Calculated properties

Calculations on LiNi3N (Pm-3m) with r²SCAN yield a spin polarisation of the current of -11 %, a lowest plasma frequency of any direction of 3.13 eV, a highest plasma frequency of any direction of 3.13 eV, a resistivity times mean free path of 14.7 10⁻¹⁶ Ω m², a resistivity times mean free path, along the best axis of 14.7 10⁻¹⁶ Ω m² and a resistivity times mean free path, along the worst axis of 14.7 10⁻¹⁶ Ω m².